1. cubic NiMnTaTi in F-43m, No. 216, +1% biaxial strain in the (001) plane: r²SCAN+SOC N(E) within ~0.2 eV of EF 1.083 states/eV per atom, avg. Fermi velocity vF 2.728 10⁵ m/s, E(ε) − E(0) 2.228 meV per atom, mean in-plane stress (negative in compression) 2.617 GPa
2. monoclinic NiCoZr₂ in P2₁/m, No. 11, at 4 GPa: WC N(E) within ~0.2 eV of EF 0.818 states/eV per atom
3. tetragonal SnPd₂Rh in P4/mmm, No. 123, on the lattice of RhNi2Sn: HSEsol N(E) within ~0.2 eV of EF 0.553 states/eV per atom, avg. Fermi velocity vF 4.431 10⁵ m/s
4. tetragonal Au₂SrP in I-4m2, No. 119: optB88-vdW N(E) within ~0.2 eV of EF 0.496 states/eV per atom, avg. Fermi velocity vF 3.832 10⁵ m/s
5. hexagonal Al₃PdIr₂Ti₃ in P-62m, No. 189: r²SCAN N(E) within ~0.2 eV of EF 0.257 states/eV per atom
6. tetragonal Ni₂B in I4/mcm, No. 140, +2.4% uniaxial strain along [001]: rev-vdW-DF2 N(E) within ~0.2 eV of EF 0.585 states/eV per atom
7. rhombohedral PtTi₃Hf₂ in R-3m, No. 166: MS-B86bl N(E) within ~0.2 eV of EF 1.240 states/eV per atom
8. orthorhombic AlPt₂Lu₂ in Immm, No. 71, on the lattice of Lu2Ni2Al: optB88-vdW N(E) within ~0.2 eV of EF 0.612 states/eV per atom